Computed values

| Compound | Space group | Case | Functional | Density of electronic states g(E) within roughly 0.4 eV on either side of the Fermi level [states/eV per atom] |
|---|---|---|---|---|
| FeAlGe | P42/mmc | Ni substituting for Fe, 1 in 8 | r2SCAN+rVV10 | 0.557 |